compound & system & functional & remark & result \\
\hline
pristine Cu(111) & reaction C6H5S* + H2 → PhSH + H* at a full inhibitor layer of benzenethiol (bound by PhSH → C6H5S* + ½ H2; 5.4 per nm²), 1.48 nm² cell & r²SCAN+rVV10 & this method missed its lab check on layers' densities and losses; a higher saddle may lie on the way & ETS − E(separated reactants) 0.96 eV; greatest barrier out of a local minimum on the reaction path 0.64 eV \\
a-SiO2 with a surface OH coverage of 4.1 per nm² & reaction O-H* + GaCl3 → O-GaCl2* + HCl at a full inhibitor layer of (dimethylamino)trimethylsilane (bound by SiMe3(NMe2) + H* → SiC3H9* + C2H7N; 2.8 per nm²), less one molecule per cell,, 1.45 nm² cell & r²SCAN+rVV10 & not checked against measurements; one patch of a glass that a learned potential made; the slab has a lower form & ETS − E(separated reactants) -0.28 eV; activation energy Ea referenced to the adsorbed state 0.81 eV; shift of the transition-state energy by the inhibitor, inhibited less uninhibited surface, each at its best site 0.30 eV; reaction energy with the products still adsorbed, referenced to the separated reactants -0.61 eV; reaction energy between isolated reactants and isolated products -0.17 eV \\
pristine Ru(0001) & reaction Ru(tmm)(CO)3 → C7H5O3Ru* + H* (by C-H scission; Ru(tmm)(CO)3 = tricarbonyl(trimethylenemethane)ruthenium) at a full inhibitor layer of butanoic acid (bound by nPrCOOH → C4H7O2* + ½ H2; 6.3 per nm²), 1.57 nm² cell & rev-vdW-DF2//r²SCAN+rVV10 & not checked against measurements; from a constrained structure, not a true saddle; the inhibitors move aside, over an unknown barrier & ETS − E(separated reactants) 7.12 eV; activation energy Ea referenced to the adsorbed state 7.41 eV; shift of the transition-state energy by the inhibitor, inhibited less uninhibited surface, each at its best site 10.15 eV \\
pristine (100) surface of TiN & reaction Mo(cht)(CO)3 → C10H7MoO3* + H* (by C-H scission, on the surface's metal atoms; Mo(cht)(CO)3 = tricarbonyl(cycloheptatriene)molybdenum) at a full inhibitor layer of trimethoxy(propyl)silane (bound by Si(nPr)(OMe)3 → SiC5H13O2* + CH3O*; 1.7 per nm²), less one molecule per cell,, 1.78 nm² cell & optB88-vdW//r²SCAN+rVV10 & not checked against measurements; from a constrained structure, not a true saddle & ETS − E(separated reactants) -0.07 eV; activation energy Ea referenced to the adsorbed state 1.73 eV; shift of the transition-state energy by the inhibitor, inhibited less uninhibited surface, each at its best site 0.38 eV \\